DFT results

1. ZrCe₃O₈ (space group C2/m): PBEsol (remark: doubtful) average electron effective mass 7.22 m₀